DFT results

Calculations on the reaction BCl3(g) + H* → BCl2* + HCl(g) (exchange with a surface group; the two bonds swap partners) at a surface Si atom on (111)-oriented Si surface capped with H atoms (simulation cell of area 1.15 nm²) with HSE06-D3(BJ)//r2SCAN+rVV10 (remark: not checked against measurements) yield a ΔE_ads of the pre-reaction complex (negative when bound) of -0.34 eV, a reaction energy from separated reactants to separated products of 0.47 eV, a relative energy of the adsorbed product state before desorption (separated reactants = 0) of 0.27 eV and a gaseous product desorption energy of 0.20 eV.

Calculations on the etch step (*O)Si(CH3)3 + FNO(g) → (*O)SiF(CH3)2 + CH3(NO)(g) (FNO replacing CH3) on α-cristobalite SiO2(101) with 2.4 OSiMe3 and 2.4 OH per nm² (1.63 nm² cell) with RPBE//r2SCAN+rVV10 (remark: not checked against measurements) yield a ΔE_ads before reaction (negative if bound) of 0.04 eV, a reaction energy from the separated reactants to the separated products of -1.74 eV and a reaction energy from the separated reactants to the separated products, at the best site found of -2.19 eV.